First-principles data

We ran r²SCAN on Bi₆MoO₁₂ [R-3, No. 148] and found that its strongest infrared line is 569 cm-1, its strongest infrared line's intensity is 6018 km/mol, its total infrared intensity is 31193 km/mol and its highest polar longitudinal frequency is 682 cm-1.
When holes in GeB3 [Imma] is calculated with HSE06+SOC, the Seebeck coefficient at 900 K (doping 1e+18 per cm³) is 767 μV/K, the Seebeck coefficient at 900 K (doping 1e+19 per cm³) is 569 μV/K, the Seebeck coefficient at 900 K (doping 1e+20 per cm³) is 371 μV/K and the Seebeck coefficient at 900 K (doping 1e+21 per cm³) is 180 μV/K.
When holes in the valence band of CdCu₂GeSSe₃ [Cm, No. 8] is calculated with r²SCAN+SOC (remark: The undoped crystal's own electrons and holes change the coefficient by 10 μV/K or more up to 10¹⁹ per cm³ at 600 K and up to 10²⁰ at 900 K, and the second set's often at heavier doping and lower temperature too. Those values, of which some even have their sign reversed, hang on the gap, and on giving electrons and holes the same relaxation time. r2SCAN usually makes a gap too narrow. HSE06 gives these bands a gap of 0.97 eV), the Seebeck coefficient at 600 K (doping 1e+18 per cm³) is -73 μV/K, the Seebeck coefficient at 600 K (doping 1e+19 per cm³) is 404 μV/K, the Seebeck coefficient at 600 K (doping 1e+20 per cm³) is 280 μV/K and the Seebeck coefficient at 600 K (doping 1e+21 per cm³) is 124 μV/K.
We ran r²SCAN on Ca4Mg4Fe3H22 [P-43m] and found that its energy above hull is 0.0 meV/atom, its cohesive energy is 2.91 eV/atom and its density is 2.54 g/cm³.
As measured, Ag (Fm-3m) has a thermal conductivity of 415 W/(m K) (298 K). As measured, Ag (fcc, Fm-3m) has a thermal conductivity of 4.27 W/(cm K) (298 K). When hcp Ag [P63/mmc] (at 300 K) is calculated with r²SCAN (remark: metallic, and in good metals electrons carry most of the heat; the lattice part leaves out scattering by electrons, so may be too high), the electronic thermal conductivity by Wiedemann Franz at 300 K is 380 W/(m K), the lattice thermal conductivity (a) is 3.4 W/(m K), the lattice thermal conductivity (b) is 3.4 W/(m K) and the lattice thermal conductivity (c) is 3.1 W/(m K).
When electrons as charge carriers in defect chalcopyrite Al₂HgSe₄ is calculated with r²SCAN+SOC, the Seebeck coefficient at 600 K (doping 1e+18 per cm³) is -385 μV/K, the Seebeck coefficient at 600 K (doping 1e+19 per cm³) is -198 μV/K and the Seebeck coefficient at 600 K (doping 1e+20 per cm³) is -74 μV/K.
We ran r²SCAN and PBEsol+U on AlCrLa₃S₇ [P2₁, No. 4] and found that its elastic constant (C44) is 33.9 GPa, its elastic constant (C55) is 36.1 GPa, its elastic constant (C66) is 31.1 GPa, its elastic constant (C15) is 0.8 GPa, its elastic constant (C25) is -0.1 GPa and its elastic constant (C35) is -0.5 GPa.
We ran r²SCAN and HSE06 on BaNdCuO2(BO3) [P4bm] and found that its strongest infrared line is 1250 cm-1, its strongest infrared line's intensity is 1570 km/mol, its total infrared intensity is 7103 km/mol and its highest polar longitudinal frequency is 1329 cm-1.
When holes in the valence band of AuBaLaTe₃ [Cmcm, No. 63] is calculated with r²SCAN+SOC (remark: The undoped crystal's own electrons and holes change the coefficient by 10 μV/K or more up to 10¹⁸ per cm³ at 900 K, and the second set's often at heavier doping and lower temperature too. Those values hang on the gap, and on giving electrons and holes the same relaxation time. r2SCAN usually makes a gap too narrow. HSE06 gives these bands a gap of 1.17 eV), the Seebeck coefficient at 600 K (doping 1e+18 per cm³) is 519 μV/K, the Seebeck coefficient at 600 K (doping 1e+19 per cm³) is 326 μV/K, the Seebeck coefficient at 600 K (doping 1e+20 per cm³) is 165 μV/K and the Seebeck coefficient at 600 K (doping 1e+21 per cm³) is 52 μV/K.
When Bi14MoO24 [P1] is calculated with r²SCAN, the electronic permittivity is 5.18, the ionic permittivity is 20.8, the refractive index is 2.28, the birefringence is 0.022, the reflectance below the gap is 0.152 and the electronic polarisability is 92.5 Å³ per formula unit.
We ran r²SCAN on TiSn2O6 [P42/mnm] and found that its rms displacement along one axis at 0 K (Ti) is 0.039 Å, its rms displacement along one axis at 0 K (Sn) is 0.030 Å and its rms displacement along one axis at 0 K (O) is 0.053 Å.
We ran HSE06 on CoC₄N₂H₄Cl₂ [Cmmm, No. 65] and found that its electronic permittivity is 3.26, its refractive index is 1.81, its birefringence is 0.198, its reflectance below the gap is 0.082 and its electronic polarisability is 15.0 Å³ per formula unit.